When Be2CdZn3Te6 [P3m1] (+3% shear strain between [1-100] and [11-20]) is calculated with DFT (PBEsol) (remark: doubtful), the mean electronic relative permittivity is 8.524 and the long-wavelength refractive index (mean over directions) is 2.920. We ran DFT (PBEsol) on monoclinic La2 O8 Sc1 Y1 [Cm] and found that its mean electronic relative permittivity is 4.632 and its long-wavelength refractive index (mean over directions) is 2.152.